Formula  Case  Theory  Remark  Result
gaseous MoCpH(CO)2⁻  doublet, anion of: dicarbonyl(cyclopentadienyl)hydridomolybdenum  ωB97X-D3(BJ)  -  shortest distance from the central molybdenum atom to a ligand carbon atom 1.925 Å; center-to-ligand d_max(Mo–C) 2.403 Å; Mo(center)–H(ligand) distance 1.749 Å; C–Mo–C interatomic angle 78 °; smallest angle between the Mo–C and Mo–Cp vectors 130 °; θ_max(C–Mo–Cp) 131 °
amorphous In-Ga-Zn oxide (In:Ga:Zn = 10:1:1)  In atom (bonded to 7 O at 2.07 to 2.57 Å), defect-free, quenched sample 1  r²SCAN with semicore states  such values missed their lab check, which had only other elements; a learned potential made the glass  ¹¹⁵In quadrupolar coupling constant C_Q -381 MHz
the second intermediate in the aqueous cleavage of the Si-O bond of Si(NH2)2(OH)-OSiH3 (a cluster model of silicon oxynitride) by water (helped by H3PO4)  3 further explicit waters, etchant at 1 mol/L, associative path; at this point: adduct  B3LYP-D4/C-PCM  -  r(Si–O_leaving) 1.634 Å
sublimation 2 Al(tmeda)H3(s) → Al2C12H38N4(g)  chain compound of P21/c symmetry, 4 formula units per primitive unit cell  r²SCAN+rVV10//rev-vdW-DF2  the same calculation in rev-vdW-DF2 missed its lab check on differences between like compounds  magnitude of the static lattice energy (vibrations neglected) 185.2 kJ/mol; ΔH_sub(298 K) 179.1 kJ/mol